Computed values

With N12, we obtain for Hf$_{3}$Co$_{2}$Au$_{3}$(10$\bar{1}$0) surface (P$\bar{6}$2m) (film 12.0 angstroms in thickness) a density of states within about 0.2 eV of the Fermi energy of 0.625 states/eV per atom.
Calculations on Sc$_{2}$CoSi$_{2}$(010) surface (C2/m) (film 7.8 angstroms in thickness) with LDA yield a density of states within about 0.2 eV of the Fermi energy of 0.951 states/eV per atom.
Calculations on NbRh$_{2}$Zn(100) surface (I4/mmm) (film 4.0 angstroms in thickness) with optB88-vdW yield a density of states within about 0.2 eV of the Fermi energy of 1.030 states/eV per atom.
Calculations on TiCuSb(001) surface (I4/mmm) (film 13.4 angstroms in thickness) with PBEsol yield a density of states within about 0.2 eV of the Fermi energy of 0.702 states/eV per atom.
With r2SCAN, we obtain for Ti2MoGe2Si4 (C222) a density of states within about 0.2 eV of the Fermi energy of 0.283 states/eV per atom.
Calculations on the (010) surface of Y6AsSe5 (C2/m) (18.1 Å film) with GAM yield a density of states within about 0.2 eV of the Fermi energy of 0.513 states/eV per atom.
With r2SCAN+SOC, we obtain for B2 VRu(110) surface (Pm$\bar{3}$m) (film 6.3 angstroms in thickness) a density of states within about 0.2 eV of the Fermi energy of 0.853 states/eV per atom.
With PBEsol, we obtain for the (110) surface of RuPd5GeSi2 (Amm2) (3.5 Å film) a density of states within about 0.2 eV of the Fermi energy of 0.495 states/eV per atom.
Calculations on Pd$_{2}$PtGe$_{2}$(010) surface (Cmc2$_{1}$) (film 6.8 angstroms in thickness) with MS-B86bl yield a density of states within about 0.2 eV of the Fermi energy of 0.379 states/eV per atom.
Calculations on Hf$_{3}$Zr$_{2}$Mn(100) surface (Cmmm) (film 4.9 angstroms in thickness) with r2SCAN yield a density of states within about 0.2 eV of the Fermi energy of 1.200 states/eV per atom.
With rMS-RPBEl, we obtain for an isolated sheet of ZrTaSn$_{2}$Se$_{8}$ (P2/m) (1 monolayer) a density of states within about 0.2 eV of the Fermi energy of 0.159 states/eV per atom.
With LDA, we obtain for the (010) surface of LaYNiCu (Amm2) (5.6 Å film) a density of states within about 0.2 eV of the Fermi energy of 0.961 states/eV per atom.
Calculations on the (001) surface of Ta3GeSi5 (C2) (13.2 Å film) with r2SCAN yield a density of states within about 0.2 eV of the Fermi energy of 0.511 states/eV per atom.
Calculations on a (100)-cut slab of Hf$_{4}$TiC$_{5}$ (~7 Å slab cut parallel to {310} of the cubic parent structure, with B occupying the outermost C sites) with HSEsol+SOC yield a density of states within about 0.2 eV of the Fermi energy of 0.193 states/eV per atom.
Calculations on rock-salt ThN (Fm-3m) with r2SCAN yield a density of states within about 0.2 eV of the Fermi energy of 0.475 states/eV per atom and a mean Fermi speed of 7.285 10⁵ m/s.
With vdW-DF-cx, we obtain for the (110) surface of Pd8Zn2Sb (C2/m) (7.7 Å film) a density of states within about 0.2 eV of the Fermi energy of 0.436 states/eV per atom.
Calculations on TaV$_{5}$W$_{6}$(001) surface (Immm) (film 13.0 angstroms in thickness) with r2SCAN+SOC yield a density of states within about 0.2 eV of the Fermi energy of 0.865 states/eV per atom.
Calculations on SrLaZn$_{2}$Si$_{2}$(11$\bar{2}$0) surface (P$\bar{3}$m1) (film 10.5 angstroms in thickness) with r2SCAN yield a density of states within about 0.2 eV of the Fermi energy of 0.482 states/eV per atom.
Calculations on Co$_{2}$PdNi$_{4}$ (R3m) with PBEsol yield a density of states within about 0.2 eV of the Fermi energy of 1.247 states/eV per atom, a spin polarisation of the electronic states near the Fermi level of -71.97 % and a maximum local spin moment of 1.750 μ_B.
Calculations on MoPt$_{4}$(110) surface (I4/mmm) (film 7.7 angstroms in thickness) with LDA (VWN) yield a density of states within about 0.2 eV of the Fermi energy of 1.148 states/eV per atom.
Calculations on Y$_{5}$Zn (P4/mmm) with vdW-DF-C09 yield a density of states within about 0.2 eV of the Fermi energy of 1.265 states/eV per atom.
With HSE06, we obtain for the (100) surface of LaRhAgGa2 (P4/nmm) (4.3 Å film) a density of states within about 0.2 eV of the Fermi energy of 0.370 states/eV per atom.
Calculations on NaZr$_{2}$AsTe$_{2}$ (R$\bar{3}$m) with r2SCAN yield a density of states within about 0.2 eV of the Fermi energy of 0.290 states/eV per atom.
Calculations on BaCa(101) surface (P4/nmm) (film 8.3 angstroms in thickness) with HISS yield a density of states within about 0.2 eV of the Fermi energy of 1.130 states/eV per atom.
With HSE06, we obtain for CaRh$_{2}$Si$_{2}$(100) surface (I4/mmm) (film 8.1 angstroms in thickness) a density of states within about 0.2 eV of the Fermi energy of 0.306 states/eV per atom.
Calculations on CaAlF$_{6}$ (Fm$\bar{3}$m) with r2SCAN yield a density of states within about 0.2 eV of the Fermi energy of 1.411 states/eV per atom.
Calculations on HfTi$_{2}$VO$_{8}$(010) surface (Immm) (film 9.8 angstroms in thickness) with PBEsol yield a density of states within about 0.2 eV of the Fermi energy of 0.239 states/eV per atom, a spin polarisation of the electronic states near the Fermi level of 87.30 % and a maximum local spin moment of 1.504 μ_B.
With HISS, we obtain for Ta$_{2}$Cr(001) surface (I4/mmm) (film 14.5 angstroms in thickness) a density of states within about 0.2 eV of the Fermi energy of 0.536 states/eV per atom.
Calculations on Hf$_{3}$RuPd$_{2}$ (P4/mmm) with PBEsol yield a density of states within about 0.2 eV of the Fermi energy of 0.679 states/eV per atom, a G$_{Hill}$ of 51.36 GPa, a Young's modulus E in the Hill approximation of 140.6 GPa, an elastic tensor component C$_{11}$ of 234.2 GPa, an elastic tensor component C$_{12}$ of 147.4 GPa and an elastic tensor component C$_{13}$ of 149.7 GPa.
Calculations on Ag$_{2}$V$_{2}$TiS$_{6}$(110) surface (C2/m) (film 9.5 angstroms in thickness) with OFR2 yield a density of states within about 0.2 eV of the Fermi energy of 0.313 states/eV per atom.
Calculations on MnRu$_{2}$As(110) surface (Fm$\bar{3}$m) (film 8.4 angstroms in thickness) with LDA yield a density of states within about 0.2 eV of the Fermi energy of 0.571 states/eV per atom, a spin polarisation of the electronic states near the Fermi level of 31.87 % and a maximum local spin moment of 3.518 μ_B.
Calculations on Rh$_{2}$Pd$_{13}$(010) surface (P$\bar{1}$) (film 11.6 angstroms in thickness) with r2SCAN yield a density of states within about 0.2 eV of the Fermi energy of 1.159 states/eV per atom and a spin polarisation of the electronic states near the Fermi level of -56.32 %.